Task: estimate the DFT (r2SCAN) result for FeRh4ZnCd2 in P4/mmm (remark: not the ground state).
Answer: net moment 0.61 μB/atom

Q: What does v2-sregTM give for CoGaF₆ in R3̄?
A: The net moment is 0.50 μB/atom.

Task: estimate the DFT (PBEsol) result for NdPt2Si2 in I4/mmm.
Answer: net moment 0.68 μB/atom

Task: estimate the DFT (r2SCAN) result for Co₃Ir₃Nb₂ in P6̄m2.
Answer: net moment 0.40 μB/atom

Q: What does DFT (PBEsol) give for PdMn₄Sc₅ in P4/mmm?
A: The net moment is 0.68 μB/atom.

Task: estimate the PBEsol+SOC result for MnH₂ in I4/mmm (P = 10 GPa) (remark: not the ground state).
Answer: net moment 0.00 μB/atom

Q: What does rev-vdW-DF2 give for BiVSe4 in C2/m (on the lattice of BiTaSe4)?
A: The net moment is 0.05 μB/atom.

Task: estimate the HSEsol result for PdCo₂Fe₄Mn in I4/mmm.
Answer: net moment 2.51 μB/atom

Task: estimate the DFT-LDA result for CrSiO₃ in Pmma (two-up, one-down spin sequence) (remark: doubtful: it relaxed to a cell whose proportions differ from the given one's by over 8%).
Answer: net moment 0.27 μB/atom

Task: estimate the DFT (r2SCAN) result for GaVAg₂O₄ in C2/m.
Answer: net moment 0.00 μB/atom

Q: What does DFT (r2SCAN) give for CrNaO₂ in C2/m (constrained to the InCrO₂ lattice)?
A: The net moment is 0.00 μB/atom.

Task: estimate the BEEF-vdW result for CuBaO₂ in P4/nmm.
Answer: net moment 0.10 μB/atom

Task: estimate the DFT (PBEsol) result for CoRu5Sn6 in C2/m (+1.2% biaxial strain in the (001) plane).
Answer: net moment 0.22 μB/atom

Task: estimate the DFT (PBEsol) result for PdCr₂Te₆ in P3̄1m (P = 8 GPa).
Answer: net moment 0.54 μB/atom

Task: estimate the DFT (r2SCAN) result for TaRuPb₂O₆ in P4/mmm (biaxially strained by +1% in the (110) plane).
Answer: net moment 0.10 μB/atom

Q: What does hybrid DFT (HSE06) give for TaCrNi₂O₆ in R3?
A: The net moment is 0.30 μB/atom.

Task: estimate the SOGGA11 result for Ga₃Co₄V in P4/mmm (remark: doubtful).
Answer: net moment 0.30 μB/atom

In experiments on unstrained VAu4 (phase not stated), the saturation moment per atom is 0.166 μB (4.2 K, at 44 kOe, ordered by annealing under compression).
Q: What does DFT (r2SCAN) give for VAu4 in C2/m (-2.4% biaxial strain in the (001) plane)?
A: The net moment is 0.00 μB/atom.

Task: estimate the hybrid DFT (HSE06) result for Pt₂VSSe₅ in P3m1 (constrained to the TaPt₂SSe₅ lattice).
Answer: net moment 0.15 μB/atom

Task: estimate the DFT (r2SCAN) result for Al₃MgEu in I4̄m2.
Answer: net moment 1.41 μB/atom

Task: estimate the WC result for MnCr6Al6 in Immm (remark: doubtful).
Answer: net moment 0.28 μB/atom

Task: estimate the DFT (PBEsol) result for Ni₄In in Immm.
Answer: net moment 0.23 μB/atom

Task: estimate the DFT (PBEsol) result for V₃TaTi₂C₄ in P3̄m1.
Answer: net moment 0.18 μB/atom

Q: What does HISS give for TaCo2 in Fd-3m (at 6 GPa)?
A: The net moment is 0.70 μB/atom.